Simulation summary

We ran PBE0-D3(BJ) on the gas-phase reaction TaF5(NHMe2) → TaF5 + HNMe2 and found that its Ta-N distance to the leaving ligand in the reactant is 2.325 Å, its total Wiberg-Mayer bond order to the leaving ligand is 0.37, its relaxed force constant of the bond that breaks is 122 N/m, its Bader charge on the leaving ligand in the reactant is 0.15 e and its electronic dissociation energy to unrelaxed fragments is 191 kJ/mol.
When the gas-phase reaction TaCl4(NiPr2) → TaCl4 + NiPr2 is calculated with PBE0-D3(BJ), the Ta-N distance to the leaving ligand in the reactant is 1.898 Å, the total Wiberg-Mayer bond order to the leaving ligand is 1.26, the relaxed force constant of the bond that breaks is 452 N/m, the Bader charge on the leaving ligand in the reactant is -0.27 e and the electronic dissociation energy to unrelaxed fragments is 444 kJ/mol.
When the gas-phase reaction TaF4(NEt2) → TaF4 + NEt2 is calculated with PBE0-D3(BJ), the Ta-N distance to the leaving ligand in the reactant is 1.915 Å, the total Wiberg-Mayer bond order to the leaving ligand is 1.17, the relaxed force constant of the bond that breaks is 409 N/m, the Bader charge on the leaving ligand in the reactant is -0.35 e and the electronic dissociation energy to unrelaxed fragments is 438 kJ/mol.